Computed values

- Sr2ZnTeO6 (C2/m), +0.75% biaxial strain in the (001) plane: PET-MAD-S 1.6+D3(BJ) (machine-learned potential) volume 12.6 Å³/atom